| Crystal | System | Functional | Remark | Reaction threshold energy from thermochemistry at 0 K [eV] |
|---|---|---|---|---|
| the gas-phase dissociative ionization e⁻ + Te(iPr)F → TeF⁺ + iPr + 2 e⁻ | - | CCSD(T)//ωB97X-D3(BJ) | not checked against measurements | 11.30 |
| reaction Mo(CO)(PF<sub>3</sub>)(g) + e⁻ → Mo(CO)⁻(g) + PF<sub>3</sub>(g) | - | B2GP-PLYP-D3(BJ)//ωB97X-D3(BJ) | not checked against measurements; a ground state's spin is unsure | 1.17 |
| the gas-phase ion-pair formation e⁻ + 1-C6H12 → CH3CH2CHCH2CHCH2⁺ + H⁻ + e⁻ | parent molecule: 1-hexene | B2GP-PLYP-D3(BJ)//ωB97X-D3(BJ) | not checked against measurements | 10.27 |
| the gas-phase dissociative electron attachment e⁻ + In(NH2)3 → In(NH2)2 + NH2⁻ | - | r²SCAN-D4//ωB97X-D3(BJ) | not checked against measurements | 2.22 |
| the gas-phase dissociative electron attachment e⁻ + GaF3(OMe2) → GaF2(OMe2) + F⁻ | - | ωB97M-V//ωB97X-D3(BJ) | not checked against measurements | 2.20 |
| the gas-phase dissociative ionization e⁻ + Ru(EtCp)(dmpd) → Ru(dmpd) + EtCp⁺ + 2 e⁻ | dmpd: 2,4-dimethylpentadienyl | PBE0-D3(BJ)//ωB97X-D3(BJ) | not checked against measurements; a ground state's spin is unsure | 13.08 |
| gas-phase electron-impact dissociative ionization e + GeClI → GeI⁺ + Cl + 2e | - | PBE0-D3(BJ)//ωB97X-D3(BJ) | not checked against measurements | 11.19 |
| ionizing collision of an electron with a free CoCl<sub>2</sub>(OH<sub>2</sub>) molecule producing CoCl(OH<sub>2</sub>) + Cl⁺ + 2e | - | PBE0-D3(BJ)//ωB97X-D3(BJ) | not checked against measurements | 16.81 |
| the gas-phase dissociative electron attachment e⁻ + SnH3(SiMe3) → SnH3 + SiMe3⁻ | - | r²SCAN-D4//ωB97X-D3(BJ) | not checked against measurements | 2.06 |
| the gas-phase dissociative electron attachment e⁻ + GaH(OH2) → Ga(OH2) + H⁻ | - | ωB97M-V//ωB97X-D3(BJ) | not checked against measurements | 2.11 |
| gas-phase ion-pair dissociation e⁻ + WO<sub>2</sub>F<sub>2</sub> → WO<sub>2</sub>F⁺ + F⁻ + e⁻ | - | PBE0-D3(BJ)//ωB97X-D3(BJ) | not checked against measurements | 12.55 |
| dissociation of an isolated CFClBrI molecule into CClBrI and F⁻ upon capture of a free electron | - | PBE0-D3(BJ)//ωB97X-D3(BJ) | not checked against measurements | 1.01 |
| the gas-phase dissociative ionization e⁻ + La(OH) → La + OH⁺ + 2 e⁻ | - | CCSD(T)//ωB97X-D3(BJ) | not checked against measurements; spin-contaminated; an atom's spin-orbit lowering may be too small | 18.36 |
| ionizing electron–Co(CO)<sub>2</sub>(NO) collision producing Co(CO)(NO) + CO⁺ + 2e in the gas phase | - | CCSD(T)//ωB97X-D3(BJ) | not checked against measurements; some of this molecule's thresholds have a large triples correction | 15.62 |
| ionizing collision of an electron with a free GaH<sub>2</sub>I molecule producing GaHI + H⁺ + 2e | - | r²SCAN-D4//ωB97X-D3(BJ) | not checked against measurements | 16.73 |
| ionizing electron–AlH<sub>2</sub>(NH<sub>3</sub>) collision producing AlH<sub>2</sub> + NH<sub>3</sub>⁺ + 2e in the gas phase | - | PBE0-D3(BJ)//ωB97X-D3(BJ) | not checked against measurements | 11.03 |
| gas-phase dissociative electron attachment e⁻ + WCl5(SMe2) → WCl4(SMe2) + Cl⁻ | - | ωB97M-V//ωB97X-D3(BJ) | not checked against measurements | -1.10 |
| the gas-phase ion-pair formation e⁻ + OsO3 → OsO2⁺ + O⁻ + e⁻ | - | PBE0-D3(BJ)//ωB97X-D3(BJ) | not checked against measurements | 14.59 |
| gas-phase dissociative electron attachment e⁻ + AsMe3 → AsMe2⁻ + CH3 | - | r²SCAN-D4//ωB97X-D3(BJ) | not checked against measurements | 1.95 |
| gas-phase dissociative ionization e⁻ + Sc(MeCp)3 → Sc(MeCp)2⁺ + MeCp + 2 e⁻ | - | PBE0-D3(BJ)//ωB97X-D3(BJ) | not checked against measurements | 7.85 |
| gas-phase DEA reaction WCl<sub>5</sub>(AsH<sub>3</sub>) + e⁻ → WCl<sub>4</sub>(AsH<sub>3</sub>)⁻ + Cl | - | B2GP-PLYP-D3(BJ)//ωB97X-D3(BJ) | not checked against measurements | 0.71 |
| gas-phase ion-pair formation e⁻ + InCl3(OMe2) → InCl3⁻ + Me2O⁺ + e⁻ | - | B2GP-PLYP-D3(BJ)//ωB97X-D3(BJ) | not checked against measurements | 8.48 |
| the gas-phase dissociative electron attachment e⁻ + SiHBr3 → SiBr3 + H⁻ | - | CCSD(T)//ωB97X-D3(BJ) | not checked against measurements | 3.04 |
| gas-phase electron-impact dissociative ionization e + Ru(CO)<sub>4</sub>(OH<sub>2</sub>) → Ru(CO)<sub>4</sub>⁺ + H<sub>2</sub>O + 2e | - | ωB97M-V//ωB97X-D3(BJ) | not checked against measurements | 7.46 |
| ionizing collision of an electron with a free NbF<sub>4</sub>Cl molecule producing NbF<sub>4</sub> + Cl⁺ + 2e | - | PBE0-D3(BJ)//ωB97X-D3(BJ) | not checked against measurements | 16.56 |
| gas-phase dissociative electron attachment e⁻ + EtPO3H2 → CH3CH2P(O)OH + OH⁻ | parent molecule: ethylphosphonic acid | ωB97M-V//ωB97X-D3(BJ) | not checked against measurements | 3.42 |
| gas-phase ion-pair formation e⁻ + Rh(Me-amd)(C2H4) → Rh(C2H4)⁺ + Me-amd⁻ + e⁻ | Me-amd: N,N'-dimethylacetamidinato | ωB97M-V//ωB97X-D3(BJ) | not checked against measurements | 8.39 |
| gas-phase DEA reaction SiOF<sub>2</sub> + e⁻ → SiOF⁻ + F | - | ωB97M-V//ωB97X-D3(BJ) | not checked against measurements | 3.17 |
| dipolar dissociation (DD) of an isolated Ti(SiH<sub>3</sub>)<sub>4</sub> molecule by electron impact to give SiH<sub>3</sub>⁻ and isomerized Ti(SiH<sub>3</sub>)<sub>3</sub>⁺ | - | PBE0-D3(BJ)//ωB97X-D3(BJ) | not checked against measurements | 5.80 |
| the gas-phase dissociative electron attachment e⁻ + VF5 → VF4⁻ + F | - | ωB97M-V//ωB97X-D3(BJ) | not checked against measurements; far from the other functionals | -0.82 |
| gas-phase ion-pair formation e⁻ + SnMe3(CH2tBu) → SnMe3⁻ + CH2tBu⁺ (rearranged) + e⁻ | - | B2GP-PLYP-D3(BJ)//ωB97X-D3(BJ) | not checked against measurements | 7.77 |
| the gas-phase dissociative ionization e⁻ + BFCl → BCl + F⁺ + 2 e⁻ | - | r²SCAN-D4//ωB97X-D3(BJ) | not checked against measurements | 23.30 |